{"compound": "TaNbC2", "space_group": "P4/mmm", "system": "-1.5% biaxial strain in the (110) plane", "method": "PBE", "near-Fermi-level density of states (DOS, window half-width ≈ 0.2 eV) [states/eV per atom]": 0.321, "average Fermi velocity [10⁵ m/s]": 8.921}
{"compound": "NaLiFe2P2", "space_group": "P4mm, no. 99", "system": "biaxial ε_∥ = +0.5%, (001) plane", "method": "PBEsol", "near-Fermi-level density of states (DOS, window half-width ≈ 0.2 eV) [states/eV per atom]": 0.441, "E_strained − E_unstrained [meV per atom]": 0.389, "mean biaxial stress (tension positive) [GPa]": 0.887}
{"compound": "Ta6CN2", "space_group": "P312", "system": "+1.2% uniaxial strain along [0001]", "method": "PBE", "near-Fermi-level density of states (DOS, window half-width ≈ 0.2 eV) [states/eV per atom]": 0.289}
{"compound": "In3GaNSb3", "space_group": "Pmm2, no. 25", "method": "PBEsol", "near-Fermi-level density of states (DOS, window half-width ≈ 0.2 eV) [states/eV per atom]": 0.232, "Voigt–Reuss–Hill shear modulus [GPa]": 18.73, "E_Hill [GPa]": 50.59}
{"compound": "Fe4Ni", "space_group": "Fmmm, no. 69", "method": "LDA", "near-Fermi-level density of states (DOS, window half-width ≈ 0.2 eV) [states/eV per atom]": 1.097, "spin polarization near E_F [%]": 11.28, "maximum local spin moment [μ_B]": 2.279}
{"compound": "ordered Hf0.5Zr0.5C", "space_group": "P4/mmm, no. 123", "system": "-4.5% [100] uniaxial strain", "method": "PBEsol", "near-Fermi-level density of states (DOS, window half-width ≈ 0.2 eV) [states/eV per atom]": 0.139}
{"compound": "Si5C3Ge2", "space_group": "I-4m2, no. 119", "system": "+1.2% [001] uniaxial strain", "method": "r2SCAN", "near-Fermi-level density of states (DOS, window half-width ≈ 0.2 eV) [states/eV per atom]": 0.207}
{"compound": "WVC2", "space_group": "Pmm2, no. 25", "system": "biaxial ε_∥ = -2.25%, (100) plane", "method": "revPBE", "near-Fermi-level density of states (DOS, window half-width ≈ 0.2 eV) [states/eV per atom]": 0.721, "average Fermi velocity [10⁵ m/s]": 3.078, "E_strained − E_unstrained [meV per atom]": 21.93, "mean biaxial stress (tension positive) [GPa]": -16.25}
{"compound": "TaWC2", "space_group": "Pmm2, no. 25", "system": "biaxial ε_∥ = -1%, (001) plane", "method": "r2SCAN", "near-Fermi-level density of states (DOS, window half-width ≈ 0.2 eV) [states/eV per atom]": 0.586, "average Fermi velocity [10⁵ m/s]": 3.780, "E_strained − E_unstrained [meV per atom]": 5.190, "mean biaxial stress (tension positive) [GPa]": -7.857}
{"compound": "Ag", "space_group": "R-3m, no. 166", "method": "PBEsol", "near-Fermi-level density of states (DOS, window half-width ≈ 0.2 eV) [states/eV per atom]": 0.274, "average Fermi velocity [10⁵ m/s]": 13.18, "ΔE vs. BCC [meV per atom]": -31.88}
{"compound": "TiTaSi2", "space_group": "P-6m2, no. 187", "method": "r2SCAN", "near-Fermi-level density of states (DOS, window half-width ≈ 0.2 eV) [states/eV per atom]": 0.374, "average Fermi velocity [10⁵ m/s]": 7.346}
{"compound": "MgSiN2", "space_group": "P-6m2", "method": "PBE+D3+SOC", "near-Fermi-level density of states (DOS, window half-width ≈ 0.2 eV) [states/eV per atom]": 0.592, "average Fermi velocity [10⁵ m/s]": 2.028}
{"compound": "ThPt5", "space_group": "P6/mmm", "system": "on the lattice of ThCo5", "method": "optB86b-vdW", "remark": "doubtful", "near-Fermi-level density of states (DOS, window half-width ≈ 0.2 eV) [states/eV per atom]": 0.492}
{"compound": "B2 IrZr", "method": "PBE", "near-Fermi-level density of states (DOS, window half-width ≈ 0.2 eV) [states/eV per atom]": 0.920, "average Fermi velocity [10⁵ m/s]": 5.905}
{"compound": "Pb2CoSe2Te", "space_group": "P3m1, no. 156", "method": "vdW-DF-cx", "near-Fermi-level density of states (DOS, window half-width ≈ 0.2 eV) [states/eV per atom]": 0.447}
{"compound": "Mg2PdZn", "space_group": "P4/mmm", "system": "+0.5% uniaxial strain along [001]", "method": "LDA", "near-Fermi-level density of states (DOS, window half-width ≈ 0.2 eV) [states/eV per atom]": 0.302}
{"compound": "LaRu2Cd2B", "space_group": "P4/mmm, no. 123", "method": "PBE", "near-Fermi-level density of states (DOS, window half-width ≈ 0.2 eV) [states/eV per atom]": 0.647}
{"compound": "Ti4Al2CN", "space_group": "P-3m1", "system": "on the lattice of Zr4Al2CN", "method": "MS2", "near-Fermi-level density of states (DOS, window half-width ≈ 0.2 eV) [states/eV per atom]": 0.470}
{"compound": "RhCuAl4", "space_group": "I422", "method": "PW91", "remark": "doubtful", "near-Fermi-level density of states (DOS, window half-width ≈ 0.2 eV) [states/eV per atom]": 0.365}
{"compound": "CsSb", "space_group": "F-43m, no. 216", "method": "PBEsol", "near-Fermi-level density of states (DOS, window half-width ≈ 0.2 eV) [states/eV per atom]": 4.916, "average Fermi velocity [10⁵ m/s]": 0.805, "relative energy vs. the P212121 polymorph [meV per atom]": 1234}
{"compound": "LiCu4PSb2", "space_group": "P4/mmm", "system": "on the lattice of LiCu4PAs2", "method": "PBE+D3(BJ)", "remark": "doubtful", "near-Fermi-level density of states (DOS, window half-width ≈ 0.2 eV) [states/eV per atom]": 0.375}
{"compound": "ordered TiSi0.5Ge0.5", "space_group": "Pmmm, no. 47", "system": "under an applied pressure of 15 GPa", "method": "optB88-vdW", "near-Fermi-level density of states (DOS, window half-width ≈ 0.2 eV) [states/eV per atom]": 0.534}
{"compound": "BaPd2P2", "space_group": "P4/mmm, no. 123", "method": "PBE", "near-Fermi-level density of states (DOS, window half-width ≈ 0.2 eV) [states/eV per atom]": 0.311}
{"compound": "InAlPSb", "space_group": "R3m, no. 160", "method": "SCAN", "near-Fermi-level density of states (DOS, window half-width ≈ 0.2 eV) [states/eV per atom]": 0.044}
{"compound": "Ag6InSn", "space_group": "Pmm2, no. 25", "system": "biaxial ε_∥ = +1.5%, (100) plane", "method": "LDA", "near-Fermi-level density of states (DOS, window half-width ≈ 0.2 eV) [states/eV per atom]": 0.311, "E_strained − E_unstrained [meV per atom]": 3.841, "mean biaxial stress (tension positive) [GPa]": 2.171}
{"compound": "Ti2MoIrSi4", "space_group": "Pm, no. 6", "system": "biaxial ε_∥ = -3%, (001) plane", "method": "PBE", "remark": "doubtful: the average over energy may be far from the value at the Fermi level itself, and can even change the other way", "near-Fermi-level density of states (DOS, window half-width ≈ 0.2 eV) [states/eV per atom]": 0.491}
{"compound": "Ge2Sn", "space_group": "Imm2, no. 44", "method": "PBEsol", "remark": "doubtful", "near-Fermi-level density of states (DOS, window half-width ≈ 0.2 eV) [states/eV per atom]": 0.052}
{"compound": "BaSrRu2O6", "space_group": "Fm-3m, no. 225", "method": "revPBE", "near-Fermi-level density of states (DOS, window half-width ≈ 0.2 eV) [states/eV per atom]": 0.485, "spin polarization near E_F [%]": 3.06, "maximum local spin moment [μ_B]": 1.005}
{"compound": "RhPt2Pd2Au3", "space_group": "P2/m, no. 10", "system": "biaxially strained by -3% in the (001) plane, cell otherwise fixed", "method": "PBE", "remark": "doubtful", "near-Fermi-level density of states (DOS, window half-width ≈ 0.2 eV) [states/eV per atom]": 1.221, "maximum local spin moment [μ_B]": 0.000}
{"compound": "IrMoO5", "space_group": "Amm2", "system": "+1.5% biaxial strain in the (001) plane", "method": "PBE", "near-Fermi-level density of states (DOS, window half-width ≈ 0.2 eV) [states/eV per atom]": 0.312, "E_strained − E_unstrained [meV per atom]": 8.861, "mean biaxial stress (tension positive) [GPa]": 7.231}
{"compound": "Nb2CN", "space_group": "R-3m, no. 166", "system": "biaxial ε_∥ = +2.4%, (0001) plane", "method": "PBE", "near-Fermi-level density of states (DOS, window half-width ≈ 0.2 eV) [states/eV per atom]": 0.445}
{"compound": "RuNi2Al6", "space_group": "P-3m1, no. 164", "method": "WC", "near-Fermi-level density of states (DOS, window half-width ≈ 0.2 eV) [states/eV per atom]": 0.495}